Calculated properties

* titanium gold oxide (Ti3AuO) [#63]: DFT (r2SCAN) closest Ti–O contact distance 2.08 Å, closest Ti–Au contact distance 2.71 Å
* gallium chromium sulfide (GaCrS3) [#62]: DFT (r2SCAN) closest Ga–S contact distance 2.26 Å, closest Cr–S contact distance 2.42 Å